crystal	symmetry	theory	maximum phonon energy [meV]
Sc3Mg3PdPt2	P-62m	PBEsol + SOC	41
eta2-AlCu	-	r²SCAN	50